DFT results

## Ag2CdSiTe4 (100) in No. 121, 15.7 Å slab
hybrid DFT (HSE06) results
ionization potential (IP): 5.89 eV

## antiferroelectric NaCN (001), 4.9 Å slab
MS1 results
ionization potential (IP): 7.56 eV

## Ra2AsI (11-20) in No. 166, 7.4 Å slab
DFT-PBEsol results
ionization potential (IP): 2.90 eV

## Cs2LiFeCl6 (110) in No. 225, 7.1 Å slab
DFT (r2SCAN) results
remark: not the ground state
ionization potential (IP): 6.91 eV

## AgBO2 (001) in No. 15, 11.4 Å slab
DFT-PBEsol results
ionization potential (IP): 6.37 eV

## CdSbI in No. 11, two-dimensional (2D) nanosheet, layer count 1
r²SCAN+D3(BJ) results
ionization potential (IP): 5.26 eV

## Mg2ZnN2 (100) in No. 12, 9.3 Å slab
rev-vdW-DF2 results
ionization potential (IP): 4.80 eV

## Pb3O4 in Pbam, (100) surface, 17.0 Å film
DFT (LDA) results
ionization potential (IP): 6.52 eV

## PdTl2F6 (10-11) in No. 164, 10.4 Å slab
r²SCAN+SOC results
ionization potential (IP): 7.83 eV

## aragonite CaCO3 (001), 7.9 Å slab
HISS results
ionization potential (IP): 6.95 eV

## CsGeSbBr6 (11-20) in No. 149, 3.6 Å slab
hybrid DFT (HSE06) results
ionization potential (IP): 6.41 eV

## Cd2ZnSe3 in Imm2, (010) surface, 12.6 Å film
DFT (r2SCAN) results
ionization potential (IP): 5.87 eV

## ScOBr, V_{O}^0 center in a sheet, 24-site supercell
BLYP results
ionization potential (IP): 5.00 eV

## YHBrI in No. 160, two-dimensional (2D) nanosheet, 2-layer-thick film
TASK results
remark: doubtful
ionization potential (IP): 6.68 eV

## HgZnS2 in Cm, (010) surface, 5.9 Å film
DFT-PBEsol results
ionization potential (IP): 5.77 eV

## Mo2SSeTe2 in No. 8, two-dimensional (2D) nanosheet, layer count 1
r²SCAN+D3(BJ) results
remark: doubtful
ionization potential (IP): 5.33 eV

## ThNAt in P4/nmm, sheet, 1 layer
r²SCAN+rVV10 results
ionization potential (IP): 5.89 eV

## InAsS3, two-dimensional (2D) nanosheet
PBEsol+D3(BJ) results
ionization potential (IP): 5.88 eV

## BeGeSb2 (110) in No. 122, 4.1 Å slab
r²SCAN+D3(BJ) results
ionization potential (IP): 5.04 eV

## Pb2SnSeTe2 (11-20) in No. 156, 8.9 Å slab
hybrid DFT (HSE06) results
ionization potential (IP): 4.90 eV

## KBiSe2 in R3m, (11-20) surface, 8.4 Å film
BLYP results
ionization potential (IP): 4.26 eV

## Sr2Zn2GeSn (11-20) in No. 187, 8.9 Å slab
hybrid DFT (HSE06) results
remark: doubtful: this k-mesh is coarse for a metal
ionization potential (IP): 3.66 eV

## NaGaO2 (110) in No. 122, 5.5 Å slab
DFT (r2SCAN) results
ionization potential (IP): 5.77 eV

## BaAl2S4 (100) in No. 97, 3.8 Å slab
PBEsol+D3(BJ) results
ionization potential (IP): 5.70 eV